Relaxed structures from a DFT study of these cases:
- an O vacancy with 2 La in place of 2 Hf beside it near the interface of amorphous HfO2 on monolayer WS2
- an O vacancy near the interface of amorphous HfO2 on monolayer WS2

They can include metastable forms and reference structures, such as a clean host or a free molecule. Learned potentials proposed many of the starting structures, and made any amorphous part.

A periodic cell (H8Hf44La2O95S32W16, charge +1, net moment 1 μB), relaxed in r2SCAN+rVV10:
197
Lattice="12.6808 0 0 0 10.9819 0 0 0 19.6542" pbc="T T T"
S 1.41 1.396 1.544
S 4.552 1.4 1.538
S 7.708 1.392 1.479
S 10.933 1.389 1.498
S 6.128 4.137 1.517
S 9.332 4.119 1.491
S 12.52 4.125 1.513
S 1.419 6.881 1.527
S 7.719 6.878 1.49
S 10.925 6.867 1.476
S 2.999 9.636 1.531
S 6.14 9.634 1.534
S 9.335 9.627 1.491
S 12.528 9.636 1.49
S 2.98 4.142 1.569
S 4.544 6.896 1.563
W 9.31 0.477 3.023
W 7.735 3.223 3.049
W 9.32 5.964 3.035
W 10.935 8.704 3.035
W 2.983 0.475 3.106
W 6.15 0.48 3.089
W 12.5 0.462 3.085
W 1.397 3.222 3.119
W 4.569 3.225 3.112
W 10.915 3.222 3.066
W 2.982 5.972 3.127
W 6.154 5.968 3.085
W 12.501 5.962 3.067
W 1.407 8.712 3.083
W 4.573 8.72 3.112
W 7.739 8.706 3.059
S 7.751 1.403 4.616
S 10.862 1.37 4.589
S 6.179 4.139 4.648
S 9.321 4.143 4.613
S 12.474 4.147 4.649
S 7.758 6.884 4.62
S 10.892 6.873 4.594
S 9.344 9.615 4.579
S 12.498 9.611 4.621
S 1.387 1.382 4.682
S 4.568 1.39 4.665
S 2.987 4.138 4.697
S 1.382 6.887 4.663
S 4.589 6.884 4.673
S 2.983 9.62 4.666
S 6.181 9.629 4.661
H 11.226 8.101 6.835
H 8.634 9.991 6.788
O 11.575 2.458 7.092
H 8.835 3.531 7.111
O 11.428 10.561 7.225
H 6.124 5.546 7.302
O 12.066 7.911 7.266
Hf 10.27 1.123 7.388
O 6.752 6.272 7.448
O 8.518 10.751 7.377
O 3.451 6.618 7.596
O 5.48 1.244 7.755
O 8.689 2.9 7.837
O 1.871 9.691 7.753
O 5.116 3.978 7.86
O 1.311 4.902 7.911
O 4.446 9.747 7.928
La 3.078 0.739 8.022
Hf 12.566 6.243 8.329
Hf 3.374 4.799 8.361
O 11.123 4.859 8.424
Hf 0.022 9.691 8.496
Hf 6.222 10.444 8.452
Hf 6.561 2.767 8.603
Hf 3.243 8.246 8.625
O 7.517 8.857 8.636
La 0.178 3.001 8.807
O 0.668 0.731 9.146
O 1.233 7.62 9.055
Hf 7.096 6.887 9.262
O 10.287 0.81 9.363
O 7.476 0.883 9.359
O 2.848 2.926 9.363
O 9.14 6.444 9.4
O 5.148 7.571 9.527
O 10.665 8.903 9.518
Hf 9.047 10.016 9.523
O 7.404 4.567 9.567
Hf 9.558 4.456 9.694
O 3.03 0.102 10.212
O 3.561 5.316 10.278
O 12.115 6.465 10.296
O 5.718 10.462 10.42
O 5.845 2.61 10.478
O 0.385 9.615 10.519
O 11.238 3.244 10.596
O 3.047 8.221 10.758
O 1.084 4.093 10.9
O 8.621 2.875 10.956
Hf 10.165 7.367 10.967
O 8.448 8.545 10.95
Hf 1.149 0.385 11.164
Hf 0.869 7.788 11.166
O 8.782 0.011 11.345
Hf 10.22 1.618 11.297
O 6.498 6.195 11.254
Hf 4.563 6.802 11.336
Hf 6.825 0.978 11.376
Hf 3.045 3.546 11.365
O 10.18 5.349 11.448
Hf 6.858 4.155 11.605
Hf 4.039 10.125 11.658
Hf 12.12 4.799 11.928
O 1.301 5.822 11.992
O 11.995 0.786 12.135
O 1.964 2.009 12.215
O 11.654 8.084 12.155
O 4.891 4.227 12.339
O 5.191 8.557 12.42
O 2.183 10.24 12.515
O 4.828 0.708 12.616
Hf 8.274 9.303 12.828
O 6.915 2.413 12.982
O 8.182 4.687 13.099
O 9.276 7.389 13.071
O 1.489 7.911 13.071
O 7.102 10.831 13.181
O 9.806 1.74 13.282
O 3.744 6.53 13.283
O 12.297 3.515 13.437
O 2.665 4.084 13.534
O 10.007 9.832 13.492
O 12.118 6.084 13.746
Hf 11.194 0.399 14.113
Hf 1.768 6.1 14.071
Hf 11.043 7.945 14.107
Hf 1.352 2.564 14.173
Hf 8.518 3.012 14.293
O 5.993 5.98 14.289
Hf 5.057 7.827 14.323
Hf 5.865 0.903 14.387
Hf 4.566 4.527 14.425
Hf 8.042 6.282 14.448
O 7.191 8.327 14.432
Hf 1.608 9.46 14.39
O 12.254 9.617 14.531
O 1.759 0.529 14.706
O 3.523 9.052 14.884
O 4.702 2.494 15.03
O 9.979 6.156 15.216
Hf 11.528 4.751 15.312
O 12.46 1.726 15.377
O 0.908 4.548 15.376
O 1.277 7.531 15.429
O 7.452 1.769 15.49
O 10.162 3.228 15.522
O 7.815 4.513 15.552
O 3.311 5.709 15.57
O 5.653 10.291 15.582
O 10.184 0.525 15.793
O 9.946 8.692 15.879
O 2.272 2.6 16.112
O 5.216 7.8 16.382
O 7.826 6.933 16.523
O 5.269 4.452 16.601
O 11.96 6.481 16.553
Hf 7.042 8.889 16.605
Hf 1.286 0.699 16.75
O 1.625 9.651 16.693
Hf 3.859 9.486 16.875
Hf 11.219 2.045 17.071
Hf 4.235 2.466 17.06
O 8.057 10.525 17.098
Hf 10.136 7.108 17.163
O 3.339 0.526 17.303
Hf 1.232 3.964 17.335
O 11.817 4.031 17.25
Hf 0.803 7.71 17.318
Hf 10.242 10.174 17.347
O 12.054 0.107 17.439
Hf 7.178 5.047 17.352
Hf 7.731 1.546 17.467
Hf 3.772 5.954 17.495
O 3.042 7.886 17.845
O 5.793 1.538 17.882
O 1.615 5.896 17.93
O 0.578 2.179 18.046
O 11.576 8.469 17.973
O 3.249 3.954 18.092
O 5.624 9.512 18.13
O 9.716 1.236 18.196
O 7.803 3.41 18.162
O 9.139 5.644 18.267
O 8.91 8.535 18.262
H 5.787 10.419 18.442
O 5.649 6.058 18.538
H 9.523 4.854 18.666
H 5.818 6.852 19.059
H 8.796 8.409 19.209

A periodic cell (H8Hf44La2O95S32W16, charge +2), relaxed in r2SCAN+rVV10:
197
Lattice="12.6808 0 0 0 10.9819 0 0 0 19.6542" pbc="T T T"
S 1.355 1.44 1.544
S 4.501 1.444 1.535
S 7.659 1.436 1.482
S 10.88 1.435 1.508
S 6.079 4.177 1.519
S 9.281 4.161 1.499
S 12.465 4.167 1.516
S 1.365 6.923 1.522
S 7.669 6.921 1.49
S 10.871 6.91 1.478
S 2.947 9.681 1.525
S 6.089 9.681 1.531
S 9.282 9.674 1.492
S 12.473 9.683 1.489
S 2.927 4.183 1.565
S 4.494 6.937 1.555
W 9.257 0.52 3.03
W 9.267 6.008 3.039
W 10.882 8.749 3.035
W 2.931 0.519 3.102
W 6.098 0.523 3.088
W 12.45 0.506 3.089
W 1.346 3.266 3.119
W 4.516 3.269 3.11
W 7.683 3.265 3.055
W 10.863 3.268 3.075
W 2.93 6.014 3.12
W 6.103 6.011 3.083
W 12.45 6.006 3.067
W 1.356 8.755 3.077
W 4.522 8.764 3.104
W 7.686 8.75 3.057
S 7.696 1.444 4.621
S 10.81 1.413 4.596
S 6.123 4.184 4.648
S 9.267 4.189 4.62
S 7.704 6.929 4.619
S 10.84 6.917 4.593
S 9.29 9.656 4.58
S 12.45 9.651 4.617
S 1.34 1.425 4.682
S 4.514 1.434 4.664
S 2.936 4.184 4.693
S 12.427 4.194 4.653
S 1.334 6.931 4.657
S 4.535 6.929 4.667
S 2.933 9.663 4.659
S 6.127 9.672 4.658
H 11.234 8.089 6.78
H 8.637 10.032 6.789
O 11.657 2.43 7.127
H 8.829 3.544 7.102
O 11.401 10.552 7.226
H 6.093 5.575 7.273
O 12.055 7.909 7.253
Hf 10.291 1.144 7.378
O 8.519 10.778 7.397
O 6.744 6.271 7.451
O 3.442 6.591 7.668
O 1.874 9.7 7.733
O 5.475 1.249 7.758
O 8.711 2.933 7.851
O 5.083 3.956 7.881
O 4.448 9.756 7.919
La 3.078 0.742 7.993
O 1.314 4.903 7.984
Hf 12.554 6.237 8.315
O 11.128 4.837 8.416
Hf 6.224 10.448 8.444
Hf 3.38 4.779 8.452
Hf 0.02 9.68 8.462
Hf 6.549 2.772 8.608
Hf 3.234 8.262 8.612
O 7.526 8.865 8.637
La 0.193 3.001 8.843
O 1.2 7.641 9.033
O 0.673 0.727 9.131
Hf 7.096 6.89 9.255
O 10.29 0.83 9.362
O 7.461 0.912 9.363
O 2.798 2.933 9.436
O 9.146 6.435 9.382
O 5.163 7.589 9.518
O 10.662 8.891 9.518
Hf 9.06 10.027 9.512
O 7.4 4.567 9.567
Hf 9.549 4.45 9.657
O 3.038 0.107 10.203
O 12.14 6.413 10.307
O 3.706 5.215 10.387
O 5.712 10.463 10.415
O 5.792 2.628 10.493
O 0.366 9.615 10.492
O 11.306 3.254 10.641
O 3.034 8.207 10.722
O 8.652 2.893 10.939
O 8.45 8.545 10.944
Hf 10.151 7.368 10.954
Hf 1.151 0.38 11.138
O 1.318 4.416 11.144
Hf 0.846 7.815 11.133
O 8.788 0.018 11.344
Hf 10.237 1.613 11.303
O 6.503 6.19 11.27
Hf 4.577 6.852 11.323
Hf 6.826 0.976 11.366
Hf 3.312 3.405 11.44
O 10.149 5.343 11.442
Hf 6.917 4.157 11.623
Hf 4.049 10.16 11.664
O 1.359 5.686 11.88
Hf 12.042 4.811 11.963
O 12.003 0.765 12.121
O 11.653 8.066 12.135
O 1.933 2.033 12.154
O 5.172 8.575 12.42
O 5.018 4.105 12.463
O 2.162 10.185 12.474
O 4.785 0.79 12.596
Hf 8.279 9.29 12.824
O 6.993 2.356 12.975
O 1.508 7.792 13.02
O 8.214 4.666 13.122
O 9.278 7.374 13.062
O 7.023 10.764 13.119
O 9.835 1.728 13.284
O 3.788 6.482 13.274
O 12.301 3.496 13.42
O 2.738 4.031 13.519
O 10.01 9.817 13.491
O 12.125 6.057 13.712
Hf 11.218 0.374 14.107
Hf 1.834 6.045 14.08
Hf 11.038 7.925 14.102
Hf 1.364 2.538 14.151
Hf 8.544 2.987 14.318
O 6.021 5.97 14.321
Hf 5.086 7.813 14.319
Hf 1.621 9.401 14.348
Hf 5.894 0.889 14.385
O 7.208 8.313 14.431
Hf 4.627 4.497 14.491
Hf 8.061 6.268 14.466
O 12.274 9.575 14.497
O 1.758 0.488 14.66
O 3.54 9.032 14.854
O 4.744 2.457 15.063
O 10.003 6.135 15.209
O 0.936 4.51 15.343
Hf 11.551 4.731 15.316
O 12.478 1.708 15.357
O 1.315 7.483 15.399
O 7.473 1.733 15.498
O 10.187 3.211 15.532
O 7.825 4.49 15.565
O 3.328 5.681 15.581
O 5.67 10.277 15.57
O 10.207 0.503 15.783
O 9.98 8.665 15.87
O 2.295 2.563 16.083
O 5.226 7.786 16.369
O 11.989 6.459 16.528
O 7.851 6.92 16.53
O 5.287 4.433 16.618
Hf 7.052 8.871 16.614
O 1.64 9.613 16.647
Hf 1.302 0.662 16.714
Hf 3.869 9.454 16.858
Hf 11.246 2.019 17.067
Hf 4.251 2.411 17.08
O 8.081 10.498 17.088
O 11.854 4.009 17.239
Hf 10.169 7.088 17.166
O 3.348 0.489 17.292
Hf 1.263 3.923 17.319
Hf 0.831 7.68 17.301
Hf 10.266 10.151 17.342
O 12.081 0.076 17.412
Hf 7.205 5.028 17.372
Hf 7.75 1.516 17.484
Hf 3.786 5.921 17.515
O 3.05 7.858 17.831
O 5.812 1.496 17.899
O 1.635 5.861 17.915
O 0.601 2.142 18.018
O 11.615 8.438 17.96
O 3.263 3.91 18.091
O 5.63 9.494 18.118
O 9.743 1.204 18.188
O 7.821 3.382 18.165
O 9.171 5.616 18.255
O 8.958 8.519 18.265
H 5.784 10.4 18.439
O 5.665 6.042 18.54
H 9.554 4.841 18.684
H 5.831 6.798 19.115
H 8.855 8.41 19.216

A periodic cell (H8Hf44La2O95S32W16), relaxed in r2SCAN+rVV10:
197
Lattice="12.6808 0 0 0 10.9819 0 0 0 19.6542" pbc="T T T"
S 11.339 1.436 1.41
S 0.268 4.178 1.445
S 9.733 4.166 1.449
S 11.335 6.912 1.419
S 0.267 9.664 1.413
S 9.744 9.687 1.446
S 8.13 1.447 1.483
S 1.864 1.453 1.464
S 4.999 1.459 1.524
S 3.434 4.208 1.532
S 6.557 4.201 1.519
S 1.85 6.929 1.476
S 8.118 6.93 1.486
S 3.435 9.685 1.495
S 6.562 9.698 1.523
S 4.98 6.963 1.57
W 0.246 0.515 2.975
W 9.761 0.532 2.997
W 1.831 3.277 3.049
W 8.165 3.278 3.045
W 11.341 3.261 2.992
W 0.241 6.013 3.005
W 9.742 6.011 2.993
W 1.824 8.764 3.029
W 8.165 8.764 3.039
W 11.35 8.754 2.976
W 3.413 0.529 3.061
W 6.58 0.535 3.09
W 4.995 3.283 3.098
W 3.399 6.031 3.098
W 6.573 6.025 3.094
W 4.992 8.779 3.102
S 11.363 1.428 4.52
S 11.322 6.919 4.532
S 9.782 9.668 4.548
S 1.793 1.431 4.595
S 4.982 1.445 4.646
S 8.21 1.451 4.615
S 0.219 4.185 4.583
S 6.6 4.188 4.649
S 9.775 4.195 4.572
S 1.779 6.946 4.612
S 8.198 6.935 4.609
S 0.227 9.681 4.551
S 3.38 9.68 4.63
S 6.599 9.678 4.646
S 3.39 4.197 4.654
S 4.989 6.942 4.671
H 11.207 8.336 6.705
H 8.45 9.767 6.765
O 10.906 2.538 7.02
O 11.241 10.651 7.125
H 8.751 3.484 7.208
O 12.005 8.083 7.18
H 6.14 5.532 7.266
O 3.167 6.675 7.42
O 8.33 10.506 7.376
Hf 9.905 1.022 7.531
O 6.826 6.189 7.467
O 1.793 9.797 7.567
O 2.367 3.099 7.739
O 5.43 1.236 7.789
La 2.992 0.857 7.868
O 8.448 2.921 7.939
O 5.03 4.092 7.967
O 4.36 9.723 7.992
Hf 3.162 4.857 8.243
La 12.675 3.172 8.298
O 0.999 5.335 8.251
Hf 12.647 9.903 8.369
O 10.894 5.031 8.529
Hf 3.023 8.299 8.481
Hf 6.138 10.425 8.53
Hf 6.382 2.824 8.626
Hf 12.217 6.546 8.56
O 0.619 0.934 8.866
O 7.33 8.755 8.851
O 0.92 8.018 9.122
Hf 6.902 6.759 9.339
O 10.231 0.559 9.431
O 7.497 0.769 9.353
O 4.903 7.372 9.387
O 10.571 8.579 9.524
Hf 8.989 9.766 9.617
O 7.239 4.532 9.707
O 8.922 6.367 9.692
Hf 9.393 4.378 9.787
O 2.9 0.496 10.239
O 3.37 5.103 10.254
O 11.063 3.107 10.405
O 0.095 10.062 10.412
O 5.763 2.526 10.504
O 5.566 10.57 10.482
O 12.174 6.498 10.613
O 2.886 8.357 10.605
O 0.938 3.195 10.65
Hf 0.998 0.867 10.985
O 8.47 2.722 11.005
O 8.421 8.453 11.106
Hf 4.258 6.851 11.233
Hf 10.12 7.196 11.183
Hf 0.654 8.319 11.209
Hf 6.891 0.976 11.347
Hf 10.143 1.526 11.292
O 6.161 6.152 11.307
O 8.754 10.875 11.391
O 10.217 5.165 11.522
Hf 3.796 10.238 11.602
Hf 6.599 4.11 11.684
Hf 12.195 4.5 11.708
Hf 2.698 3.789 11.78
O 1.38 5.269 12.107
O 11.908 0.903 12.218
O 11.508 8.316 12.244
O 1.786 10.197 12.314
O 4.876 8.553 12.359
O 1.985 1.987 12.504
O 4.718 4.063 12.49
O 4.432 0.532 12.908
Hf 8.203 9.293 12.911
O 6.758 2.339 13.013
O 1.439 7.822 12.974
O 8.017 4.655 13.084
O 6.913 10.774 13.107
O 3.625 6.42 13.242
O 9.245 7.332 13.172
O 9.65 1.669 13.284
O 12.211 3.498 13.436
O 12.055 6.105 13.723
O 9.883 9.83 13.654
O 2.603 4.013 13.848
Hf 1.627 6.055 14.065
Hf 11.071 0.401 14.155
Hf 4.892 7.776 14.25
Hf 11.015 7.919 14.224
Hf 1.246 2.478 14.317
Hf 8.395 2.964 14.294
O 5.873 5.956 14.327
Hf 1.507 9.45 14.3
Hf 5.711 0.853 14.389
O 7.047 8.286 14.4
Hf 7.92 6.242 14.466
Hf 4.493 4.484 14.569
O 12.177 9.626 14.601
O 1.669 0.461 14.796
O 3.404 9.053 14.865
O 4.613 2.439 15.165
Hf 11.422 4.723 15.227
O 9.832 6.058 15.267
O 12.339 1.667 15.443
O 0.78 4.526 15.443
O 1.179 7.568 15.365
O 7.368 1.716 15.505
O 10.059 3.183 15.477
O 7.654 4.462 15.553
O 3.22 5.763 15.607
O 5.566 10.294 15.656
O 10.074 0.5 15.86
O 9.827 8.644 15.933
O 2.12 2.533 16.238
O 5.093 7.806 16.325
O 11.843 6.561 16.398
O 7.701 6.901 16.529
Hf 6.9 8.855 16.595
O 5.133 4.422 16.681
Hf 1.148 0.631 16.832
O 1.527 9.607 16.758
Hf 3.742 9.442 16.875
Hf 11.077 2.032 17.108
Hf 4.098 2.399 17.15
O 11.642 4.056 17.238
Hf 10.03 7.049 17.18
O 7.941 10.465 17.165
Hf 0.688 7.705 17.279
O 3.217 0.476 17.393
Hf 1.056 3.947 17.396
Hf 7.065 5.013 17.366
Hf 10.121 10.131 17.407
O 11.927 0.062 17.512
Hf 7.612 1.494 17.474
Hf 3.633 5.915 17.534
O 5.689 1.519 17.949
O 1.443 5.893 17.937
O 2.949 7.843 17.862
O 11.487 8.399 18.003
O 0.375 2.165 18.098
O 7.718 3.372 18.147
O 3.088 3.939 18.14
O 9.594 1.209 18.241
O 5.509 9.389 18.173
O 9.007 5.616 18.303
O 8.838 8.478 18.316
O 5.544 6.078 18.521
H 5.7 10.261 18.552
H 9.389 4.806 18.665
H 5.703 6.923 18.96
H 8.712 8.268 19.247

A periodic cell (H8Hf44La2O95S32W16, charge +2), relaxed in r2SCAN+rVV10:
197
Lattice="12.6808 0 0 0 10.9819 0 0 0 19.6542" pbc="T T T"
S 11.191 1.451 1.435
S 1.691 1.471 1.515
S 4.827 1.476 1.533
S 7.974 1.467 1.48
S 0.109 4.206 1.479
S 6.392 4.223 1.52
S 9.578 4.197 1.473
S 7.969 6.946 1.506
S 11.181 6.935 1.467
S 1.688 6.95 1.522
S 0.107 9.685 1.468
S 3.267 9.703 1.533
S 6.401 9.702 1.539
S 9.595 9.695 1.475
S 3.259 4.229 1.555
S 4.812 6.978 1.578
W 0.08 0.534 3.031
W 9.593 0.551 3.003
W 7.998 3.302 3.042
W 11.178 3.28 3.013
W 0.083 6.032 3.05
W 9.58 6.034 3.027
W 11.191 8.771 3.019
W 3.254 0.551 3.091
W 6.415 0.553 3.082
W 1.664 3.302 3.081
W 4.833 3.301 3.102
W 3.245 6.049 3.125
W 6.407 6.045 3.097
W 1.661 8.781 3.072
W 4.829 8.793 3.12
W 8.007 8.781 3.056
S 11.176 1.457 4.524
S 1.644 1.46 4.635
S 4.839 1.469 4.65
S 8.03 1.474 4.595
S 0.049 4.202 4.603
S 6.438 4.21 4.645
S 9.604 4.205 4.584
S 11.162 6.944 4.58
S 8.022 6.953 4.62
S 0.067 9.69 4.596
S 9.618 9.694 4.561
S 3.241 4.208 4.674
S 1.637 6.957 4.65
S 4.84 6.959 4.686
S 3.23 9.702 4.658
S 6.441 9.705 4.651
H 8.43 9.798 6.815
O 11.103 2.482 6.899
H 8.612 3.424 7.075
H 6.073 5.502 7.241
O 11.299 10.586 7.15
H 11.072 7.697 7.342
O 8.324 10.629 7.296
Hf 9.959 1.027 7.396
O 6.721 6.214 7.371
O 3.434 6.525 7.471
O 12.022 7.696 7.525
O 1.25 4.705 7.605
O 8.408 2.72 7.708
O 5.314 1.139 7.791
O 5.02 3.881 7.756
O 1.683 9.458 7.877
O 4.297 9.639 7.942
La 2.92 0.606 8.122
Hf 3.268 4.692 8.242
O 11.036 4.767 8.472
Hf 12.66 5.991 8.528
Hf 12.479 9.669 8.506
Hf 6.063 10.347 8.485
Hf 6.407 2.689 8.596
La 12.656 2.827 8.558
Hf 3.205 8.048 8.664
O 7.405 8.793 8.652
O 0.512 0.639 9.144
Hf 7.034 6.803 9.225
O 10.145 0.777 9.332
O 2.642 2.933 9.31
O 1.413 7.161 9.253
O 7.361 0.773 9.359
O 9.074 6.423 9.426
O 7.319 4.507 9.508
O 5.086 7.454 9.527
O 10.554 8.935 9.515
Hf 8.878 9.97 9.576
Hf 9.466 4.424 9.739
O 3.487 5.33 10.143
O 0.659 4.295 10.241
O 2.908 0.076 10.272
O 11.987 6.524 10.415
O 5.575 10.407 10.441
O 5.783 2.567 10.491
O 0.379 9.482 10.468
O 11.108 3.146 10.576
O 3.038 8.172 10.852
O 8.522 2.845 10.968
Hf 10.095 7.358 11.02
O 8.367 8.532 10.984
Hf 1.015 0.337 11.181
Hf 2.427 3.89 11.225
O 6.536 6.186 11.221
Hf 0.852 7.71 11.229
Hf 10.097 1.565 11.321
Hf 6.677 0.935 11.407
Hf 4.567 6.658 11.39
O 8.653 10.972 11.372
O 10.088 5.307 11.467
Hf 6.763 4.13 11.586
Hf 3.923 10.016 11.685
Hf 12.029 4.727 11.795
O 1.343 5.593 12.043
O 11.84 0.658 12.135
O 1.572 2.167 12.052
O 11.549 8.158 12.2
O 4.842 4.485 12.272
O 5.186 8.488 12.428
O 2.06 10.251 12.54
O 4.747 0.592 12.665
Hf 8.163 9.278 12.87
O 6.763 2.414 12.997
O 8.073 4.665 13.112
O 9.188 7.363 13.088
O 1.399 7.897 13.114
O 7.048 10.843 13.24
O 9.708 1.72 13.301
O 3.651 6.544 13.33
O 12.182 3.52 13.399
O 2.625 3.996 13.529
O 9.884 9.812 13.557
O 12.035 6.084 13.691
Hf 11.087 0.362 14.136
Hf 1.237 2.569 14.147
Hf 1.688 6.066 14.066
Hf 10.971 7.923 14.124
Hf 8.41 2.993 14.293
O 5.907 5.986 14.334
Hf 4.975 7.824 14.341
Hf 5.759 0.877 14.417
Hf 4.488 4.501 14.361
Hf 1.522 9.449 14.416
Hf 7.949 6.258 14.459
O 7.116 8.321 14.48
O 12.164 9.599 14.595
O 1.653 0.546 14.693
O 3.468 9.106 14.877
O 4.631 2.498 15.043
Hf 11.435 4.745 15.24
O 9.88 6.136 15.226
O 0.813 4.519 15.337
O 12.355 1.731 15.376
O 1.28 7.522 15.445
O 7.364 1.75 15.508
O 10.067 3.224 15.508
O 7.728 4.491 15.575
O 3.228 5.621 15.576
O 5.595 10.287 15.656
O 10.083 0.52 15.833
O 9.822 8.695 15.932
O 2.182 2.595 16.119
O 5.128 7.792 16.407
O 11.883 6.545 16.451
O 7.739 6.914 16.556
Hf 6.975 8.879 16.629
Hf 1.205 0.713 16.745
O 5.197 4.43 16.662
O 1.553 9.662 16.698
Hf 3.786 9.489 16.89
Hf 11.125 2.062 17.064
Hf 4.151 2.486 17.064
O 11.723 4.065 17.214
Hf 10.056 7.091 17.16
O 7.973 10.516 17.198
O 3.257 0.53 17.317
Hf 1.137 3.971 17.311
Hf 0.731 7.714 17.303
Hf 7.087 5.035 17.367
Hf 10.158 10.167 17.387
O 11.972 0.112 17.45
Hf 7.646 1.548 17.475
Hf 3.691 5.94 17.48
O 5.71 1.556 17.908
O 1.51 5.898 17.925
O 2.965 7.882 17.865
O 0.47 2.198 18.049
O 11.503 8.446 18.004
O 3.143 3.956 18.117
O 9.644 1.257 18.229
O 7.735 3.409 18.206
O 5.543 9.471 18.188
O 9.075 5.644 18.311
O 8.843 8.507 18.315
H 5.729 10.38 18.48
H 9.462 4.809 18.6
O 5.561 6.088 18.566
H 5.714 6.989 18.881
H 8.704 8.26 19.234

A periodic cell (H8Hf44La2O95S32W16, charge +1, net moment 1 μB), relaxed in r2SCAN+rVV10:
197
Lattice="12.6808 0 0 0 10.9819 0 0 0 19.6542" pbc="T T T"
S 1.564 1.341 1.53
S 4.698 1.345 1.534
S 7.849 1.338 1.468
S 11.077 1.326 1.455
S 6.267 4.095 1.512
S 9.467 4.074 1.469
S 12.671 4.08 1.493
S 1.567 6.825 1.534
S 7.855 6.824 1.496
S 11.07 6.813 1.474
S 3.144 9.576 1.541
S 6.28 9.572 1.54
S 9.48 9.565 1.484
S 12.672 9.564 1.482
S 3.131 4.097 1.565
S 4.686 6.846 1.578
W 9.464 0.423 3
W 7.879 3.175 3.031
W 11.057 3.16 3.025
W 9.464 5.91 3.027
W 11.077 8.648 3.031
W 3.13 0.421 3.102
W 6.294 0.425 3.08
W 12.64 0.404 3.052
W 1.541 3.171 3.098
W 4.714 3.172 3.105
W 3.125 5.919 3.134
W 6.293 5.918 3.091
W 12.644 5.906 3.064
W 1.546 8.655 3.087
W 4.713 8.665 3.124
W 7.886 8.653 3.059
S 11.031 1.322 4.543
S 7.906 1.351 4.589
S 6.325 4.081 4.64
S 9.476 4.08 4.585
S 12.606 4.075 4.621
S 7.906 6.827 4.618
S 11.039 6.82 4.593
S 9.494 9.572 4.571
S 12.631 9.563 4.616
S 1.521 1.33 4.657
S 4.72 1.339 4.656
S 3.126 4.077 4.685
S 1.519 6.83 4.665
S 4.73 6.828 4.684
S 3.117 9.571 4.67
S 6.325 9.579 4.657
H 8.456 9.841 6.813
O 11.138 2.529 6.969
H 8.618 3.431 7.042
H 6.087 5.521 7.245
O 11.333 10.596 7.166
H 11.13 7.735 7.261
O 8.342 10.659 7.316
Hf 10.011 1.061 7.371
O 6.726 6.24 7.379
O 3.458 6.556 7.485
O 12.066 7.727 7.504
O 1.279 4.739 7.616
O 8.406 2.719 7.664
O 5.338 1.17 7.792
O 5.045 3.914 7.761
O 1.723 9.492 7.881
O 4.333 9.669 7.943
La 2.952 0.632 8.109
Hf 3.295 4.722 8.249
O 11.067 4.822 8.484
Hf 0.005 6.029 8.52
Hf 12.516 9.691 8.509
Hf 6.101 10.38 8.476
Hf 6.436 2.716 8.587
La 0.011 2.857 8.564
Hf 3.234 8.082 8.669
O 7.433 8.816 8.657
O 0.549 0.663 9.144
Hf 7.059 6.832 9.223
O 10.165 0.802 9.324
O 2.683 2.963 9.321
O 1.433 7.209 9.252
O 7.383 0.808 9.362
O 9.099 6.456 9.429
O 7.356 4.531 9.501
O 5.114 7.487 9.535
O 10.588 8.96 9.517
Hf 8.914 10.004 9.563
Hf 9.502 4.461 9.741
O 3.514 5.364 10.15
O 2.942 0.103 10.266
O 0.694 4.315 10.259
O 12.022 6.554 10.416
O 5.608 10.433 10.437
O 5.814 2.599 10.49
O 0.409 9.514 10.476
O 11.136 3.181 10.576
O 3.068 8.201 10.856
O 8.554 2.875 10.965
Hf 10.127 7.393 11.014
O 8.402 8.565 10.982
Hf 1.052 0.367 11.177
Hf 2.458 3.918 11.229
O 6.567 6.211 11.218
Hf 0.882 7.74 11.231
Hf 10.126 1.593 11.304
O 8.68 0.019 11.364
Hf 6.706 0.964 11.4
Hf 4.598 6.687 11.392
O 10.121 5.342 11.468
Hf 6.795 4.156 11.58
Hf 3.956 10.045 11.679
Hf 12.062 4.761 11.796
O 1.376 5.629 12.05
O 11.873 0.694 12.123
O 1.615 2.19 12.06
O 11.581 8.188 12.198
O 4.877 4.515 12.275
O 5.22 8.52 12.427
O 2.096 10.282 12.539
O 4.777 0.622 12.661
Hf 8.197 9.312 12.863
O 6.795 2.443 12.993
O 8.105 4.694 13.105
O 9.22 7.396 13.084
O 1.432 7.93 13.116
O 7.08 10.875 13.236
O 9.739 1.752 13.288
O 3.684 6.577 13.331
O 12.219 3.55 13.396
O 2.659 4.029 13.532
O 9.918 9.847 13.545
O 12.068 6.116 13.693
Hf 11.117 0.398 14.125
Hf 1.272 2.597 14.147
Hf 1.719 6.1 14.067
Hf 11.003 7.956 14.118
Hf 8.442 3.021 14.286
O 5.939 6.021 14.329
Hf 5.009 7.859 14.341
Hf 5.791 0.907 14.411
Hf 4.521 4.535 14.363
Hf 1.551 9.482 14.415
Hf 7.982 6.289 14.453
O 7.15 8.353 14.476
O 12.194 9.635 14.587
O 1.692 0.575 14.693
O 3.492 9.127 14.879
O 4.662 2.527 15.038
Hf 11.467 4.773 15.24
O 9.914 6.164 15.219
O 0.845 4.549 15.336
O 12.39 1.76 15.371
O 1.295 7.554 15.444
O 7.394 1.783 15.503
O 10.099 3.253 15.5
O 7.757 4.521 15.565
O 3.259 5.658 15.575
O 5.619 10.31 15.638
O 10.114 0.551 15.817
O 9.857 8.72 15.916
O 2.215 2.626 16.116
O 5.16 7.822 16.406
O 11.913 6.562 16.46
O 7.771 6.939 16.544
O 5.228 4.462 16.649
Hf 7.006 8.905 16.627
Hf 1.232 0.742 16.743
O 1.579 9.691 16.698
Hf 3.814 9.519 16.887
Hf 11.155 2.087 17.057
Hf 4.181 2.515 17.059
O 11.755 4.088 17.209
Hf 10.087 7.12 17.154
O 8.003 10.547 17.173
O 3.286 0.559 17.311
Hf 1.168 3.999 17.308
Hf 0.754 7.742 17.304
O 12.001 0.141 17.445
Hf 7.121 5.063 17.36
Hf 10.189 10.198 17.367
Hf 7.676 1.575 17.472
Hf 3.723 5.972 17.48
O 5.737 1.582 17.899
O 1.542 5.927 17.921
O 2.993 7.911 17.859
O 0.505 2.227 18.043
O 11.522 8.475 17.995
O 3.178 3.989 18.109
O 9.67 1.284 18.215
O 7.762 3.436 18.195
O 5.571 9.517 18.172
O 9.107 5.666 18.294
O 8.851 8.534 18.286
H 5.75 10.428 18.464
H 9.493 4.843 18.615
O 5.6 6.112 18.554
H 5.757 6.991 18.918
H 8.72 8.329 19.216
